Calculated properties

Crystal, Theory, Remark, Result
boron grain-boundary diffusion along the CSL Σ5 (310)[001] symmetric tilt boundary in face-centred cubic iridium, DFT-r2SCAN, this method missed its lab check, interstitial B migration energy along [001] 1.07 eV; interstitial B migration energy along [1-30] 1.02 eV
B diffusion along the Σ7 (321)[-111] symmetric tilt grain boundary in bcc W, DFT-r2SCAN, this method missed its lab check, interstitial B migration energy along [-111] 0.89 eV; interstitial B migration energy along [1-45] 4.52 eV